- B2 RhSc in No. 221, (110) face, 13.5 Å thick film: r²SCAN mean nearest-neighbor separation 2.728 Å, slab thickness between the outermost nuclei 11.40 Å, min. internuclear distance 2.631 Å
- AlAgSSe in No. 9, (010) face, 12.5 Å thick film: PBE mean nearest-neighbor separation 2.374 Å, slab thickness between the outermost nuclei 11.57 Å, min. internuclear distance 2.253 Å
- ReSTe in No. 216, (001) face, 5.1 Å thick film: PBE mean nearest-neighbor separation 2.465 Å, slab thickness between the outermost nuclei 3.381 Å, min. internuclear distance 2.312 Å
- Ni2GeSi in No. 4, (100) face, 14.0 Å thick film: PBE mean nearest-neighbor separation 2.358 Å, slab thickness between the outermost nuclei 12.83 Å, min. internuclear distance 2.266 Å
- orthorhombic PbCsBr3, (010) face, 6.8 Å thick film: PBEsol mean nearest-neighbor separation 2.980 Å, slab thickness between the outermost nuclei 7.105 Å, min. internuclear distance 2.784 Å
- PbFCl-type SrFBr, (100) face, 10.5 Å thick film: PBEsol mean nearest-neighbor separation 2.649 Å, slab thickness between the outermost nuclei 8.607 Å, min. internuclear distance 2.374 Å
- MoWS2Te2 in No. 8, sheet, 1L: r2SCAN+D3(BJ) mean nearest-neighbor separation 2.503 Å, thickness between the outermost atoms 3.683 Å, lattice parameter along the a axis 3.364 Å, unit-cell parameter b 5.767 Å
- L10 GaMn, (110) face, 11.3 Å thick film: LDA mean nearest-neighbor separation 2.534 Å, slab thickness between the outermost nuclei 9.626 Å, min. internuclear distance 2.490 Å
- Mo2P2O in R-3m, (0001) surface, 12.4 Å film: LDA mean nearest-neighbor separation 2.041 Å, slab thickness between the outermost nuclei 10.87 Å, min. internuclear distance 1.742 Å
- Ta2NbC3 in P-3m1, (10-10) surface, 5.4 Å film: LDA mean nearest-neighbor separation 2.022 Å, slab thickness between the outermost nuclei 4.240 Å, min. internuclear distance 1.992 Å
- TaNb in No. 65, (100) face, 6.5 Å thick film: PBEsol mean nearest-neighbor separation 2.733 Å, slab thickness between the outermost nuclei 4.691 Å, min. internuclear distance 2.709 Å
- cubic GaN, (110) face, 9.6 Å thick film: PBE mean nearest-neighbor separation 1.925 Å, slab thickness between the outermost nuclei 8.107 Å, min. internuclear distance 1.862 Å
- TaVN2 in P-6m2, (11-20) surface, 8.5 Å film: PBEsol mean nearest-neighbor separation 2.032 Å, slab thickness between the outermost nuclei 7.072 Å, min. internuclear distance 1.906 Å
- ferroelectric NbLiO3 in No. 161, (11-20) face, 10.3 Å thick film: PBEsol mean nearest-neighbor separation 1.877 Å, slab thickness between the outermost nuclei 9.615 Å, min. internuclear distance 1.766 Å
- TlKCl2 in No. 164, (10-10) face, 15.0 Å thick film: PBEsol mean nearest-neighbor separation 3.029 Å, slab thickness between the outermost nuclei 13.07 Å, min. internuclear distance 2.964 Å
- CsCl-type MnNi, (110) face, 12.2 Å thick film: PBEsol mean nearest-neighbor separation 2.449 Å, slab thickness between the outermost nuclei 10.29 Å, min. internuclear distance 2.374 Å